First-principles data

Within r2SCAN+rVV10, tetragonal MnZrN [P4/nmm, no. 129] is found to have a site magnetic moment (max.) of 3.01 μ_B, a magnetisation μ0M of 0.00 T, a magnitude of the spin polarisation P at the Fermi energy of 0.0 % and a lowest energy among non-FM spin configurations, referenced to FM of -38.1 meV per magnetic atom. Within DFT (r2SCAN), triclinic Li3MnFe4O8 [P1, no. 1] is found to have a calculated Eg^dir of 0.25 eV. LiNbN2 [P63/mmc] was studied in r2SCAN+rVV10, where its compression modulus equals 150 GPa. hexagonal NbMnC2 [P-6m2, no. 187] was studied in DFT (PBE), where its net magnetic moment μ equals 0.0 μB per atom. CaPb3Se4 [Pm-3m] (compare: mixture) was studied in LDA against the same mixture, where its E(compound) − E(competing-phase mixture) in DFT-LDA equals 12 meV/atom. rhombohedral Bi2InTe4 [R-3m, no. 166] was studied in r2SCAN+rVV10, where its heat of formation equals -0.3 eV per atom. B3PO3 [Amm2] was studied in DFT (r2SCAN), where its volume per atom equals 12 Å3/atom. Within DFT (r2SCAN), trigonal VTeSe [P3m1, no. 156] is found to have a D_calc of 5.80 g/cm3, a ΔE vs. competing phases of 92 meV/atom, a cohesion energy of 3.81 eV per atom and a N(EF) of 0.45 per eV per atom. chalcopyrite MgSiAs2 was studied in HSEsol, where its volume per atom equals 23 Å3/atom. monoclinic WFeP2 [P21/m, no. 11] was studied in DFT (r2SCAN), where its net magnetic moment μ equals 0.0 μB per atom. cubic LuH2 was studied in DFT (r2SCAN), where its D_calc equals 9.45 g/cm3, its ΔE vs. competing phases equals -27 meV/atom, its cohesion energy equals 3.76 eV per atom and its N(EF) equals 0.18 per eV per atom. Measurements on it find a density of 9.22 g/cm³ (fluorite). Ba2NiIrO6 [R-3m] was studied in DFT (r2SCAN), where its volume per atom equals 14 Å3/atom. Within r2SCAN's harmonic phonons, and in part a learned potential's expansion of a structure that it relaxed and DFT didn't, CaAl2Se4 [Cccm] is found to have a zero-point renormalisation (ZPR) of the bandgap using r2SCAN phonons of -168 meV, a band-gap shift ΔEg at room temperature from the static-lattice value, using r2SCAN phonons of -331 meV and a temperature coefficient of the bandgap dE_g/dT around 300 K using r2SCAN phonons of -0.798 meV/K. Within DFT (r2SCAN), tetragonal NaBa2CmTe4 [I4/mmm, no. 139] is found to have a D_calc of 5.57 g/cm3, a ΔE vs. competing phases of 80 meV/atom and a cohesion energy of 3.98 eV per atom. Within r2SCAN+U+rVV10, PbMn2O4 [Ama2] is found to have a site magnetic moment (max.) of 3.26 μ_B, a magnetisation μ0M of 0.00 T and a lowest energy among non-FM spin configurations, referenced to FM of -17.7 meV per magnetic atom. Within r2SCAN+rVV10, NbTl3Po4 [I-43m] is found to have a net magnetic moment μ of 0.0 μB per atom. triclinic (POBr3)2(Br2) [P-1, no. 2] was studied in r2SCAN+D4, where its volume per atom equals 32 Å3/atom. Within DFT (r2SCAN), CsPrZnTe3 [Cmcm] is found to have a heat of formation of -1.3 eV per atom. tetragonal BaCaNH [P4/nmm, no. 129] was studied in hybrid DFT (HSE06), where its calculated Eg equals 2.4 eV. Within DFT (r2SCAN), SnGe2Si [I-42d] is found to have a net magnetic moment μ of 0.0 μB per atom. monoclinic CsIrO4 [C2/c, no. 15] was studied in DFT (r2SCAN), where its volume per atom equals 20 Å3/atom. cubic Ti2NbAl [Fm-3m, no. 225] was studied in DFT (r2SCAN), where its volume per atom equals 17 Å3/atom. tetragonal RhPdAg2Cd4 [P4/mmm, no. 123] was studied in r2SCAN+rVV10, where its modulus of rigidity (G) equals 35 GPa and its E equals 95 GPa. Cd2Mn3O8 [R-3m] was studied in DFT (r2SCAN), where its heat of formation equals -1.8 eV per atom.